Calculated properties

AlAuTe2 (I-42d), carriers: holes
functional: hybrid DFT (HSE06)
mh* in the lightest direction (HSE06): 0.25 m_e
mh* in the heaviest direction (HSE06): 0.50 m_e
assured HSE06 hole DOS effective mass: 0.33 m_e
hole Fermi surface complexity factor (HSE06): 0.8
assured hole Fermi surface complexity factor (HSE06): 0.8
minimum vertical separation between the two highest valence bands near the VBM (HSE06): 0.08 eV